Calculated properties

compound  case  functional  remark  oxygen-17 quadrupolar coupling C_Q [MHz]  ηQ
amorphous multicomponent oxide with In, Ga and Zn cations in a mole ratio of 3:1:2  O atom (bonded to 1 In, 1 Ga and 2 Zn; 2.62 Å from the defect) at interstitial H (charge -1; as H on metal; nearest metals Zn at 1.7 Å, Ga at 1.8 Å, In at 2.6 Å, Ga at 3.2 Å and Zn at 3.2 Å)  r²SCAN  such values missed their lab check; a learned potential made the glass; usually not the lowest form at this charge  2.74  0.36
amorphous InGaZnO4  O atom (bonded to 1 In, 1 Ga and 2 Zn; 2.87 Å from the defect) at interstitial H (charge -1; as H on metal; nearest metals In at 1.8 Å, In at 2.0 Å, Ga at 2.7 Å, Zn at 2.7 Å and Zn at 3.0 Å)  r²SCAN  such values missed their lab check; a learned potential made the glass; usually not the lowest form at this charge; includes a lasting rearrangement of the glass  2.92  0.60